formula  symmetry  method  result
ordered YAs₀.₂₅P₀.₇₅  R3̄m, #166  HSE06  computed E_gap 0.00 eV
K3As7  P-3  r2SCAN+rVV10  decomposition energy (negative if stable) -3 meV/atom